{"formula": "tetragonal AlCo₃Ga₂", "sg": "P4/mmm", "case": "Co_Al⁰ center, 24-site supercell", "xc": "r²SCAN", "remark": "doubtful", "average DOS within approximately ±0.4 eV of the Fermi level [states/eV per atom]": 0.424, "degree of spin polarisation around EF [%]": -2.42, "net spin magnetization integrated over the cell [μ_B]": 5.682, "maximum local spin moment [μ_B]": 2.198}
{"formula": "rhombohedral Mn₃RuS₆", "sg": "R3̄", "xc": "HSE", "remark": "not the ground state", "average DOS within approximately ±0.4 eV of the Fermi level [states/eV per atom]": 0.304, "degree of spin polarisation around EF [%]": 99.12, "maximum local spin moment [μ_B]": 4.176}
{"formula": "trigonal SSe₃Te₂Zr₃", "sg": "P3m1", "case": "As_Te center (site 1 of 2), 1 in every 8 substituted", "xc": "rVV10", "average DOS within approximately ±0.4 eV of the Fermi level [states/eV per atom]": 0.282}
{"formula": "trigonal Mo₃N₆TiZr₂", "sg": "P312", "case": "P_N center, 1 in every 18 substituted", "xc": "GGA-PBEsol", "average DOS within approximately ±0.4 eV of the Fermi level [states/eV per atom]": 0.342}
{"formula": "orthorhombic AuSr₂", "sg": "Pnnm", "case": "Srᵢ⁰ center, 24-site supercell", "xc": "vdW-DF2", "average DOS within approximately ±0.4 eV of the Fermi level [states/eV per atom]": 0.619}
{"formula": "cubic Ge₆Rh₇Sc₄", "sg": "Im3̄m", "case": "Al_Ge center, 1 in every 12 substituted", "xc": "GGA-PBEsol", "average DOS within approximately ±0.4 eV of the Fermi level [states/eV per atom]": 0.454}
{"formula": "monoclinic Ge₅Sn₃", "sg": "Cm", "case": "Sb_Sn center (site 3 of 3), 1 in every 12 substituted", "xc": "vdW-DF3-opt2", "average DOS within approximately ±0.4 eV of the Fermi level [states/eV per atom]": 0.189}
{"formula": "La6SnO12", "sg": "R-3", "case": "neutral La interstitial, 38-atom cell", "xc": "GGA-PBEsol", "average DOS within approximately ±0.4 eV of the Fermi level [states/eV per atom]": 0.730}
{"formula": "rhombohedral In₄LaScY₂", "sg": "R3̄m", "case": "V_Sc⁰ center, 32-site supercell", "xc": "HSE", "average DOS within approximately ±0.4 eV of the Fermi level [states/eV per atom]": 0.498}
{"formula": "AuAsTe", "sg": "Pnma", "xc": "HSE", "average DOS within approximately ±0.4 eV of the Fermi level [states/eV per atom]": 0.220}
{"formula": "hexagonal Au₂Sn₃", "sg": "P6₃/mmc", "case": "V_Au⁰ center, 40-site supercell", "xc": "GGA-PBEsol", "average DOS within approximately ±0.4 eV of the Fermi level [states/eV per atom]": 0.409}
{"formula": "Ba7BiSb2O2", "sg": "I4/mmm", "case": "neutral H interstitial, 24-atom cell", "xc": "GAM", "average DOS within approximately ±0.4 eV of the Fermi level [states/eV per atom]": 0.282}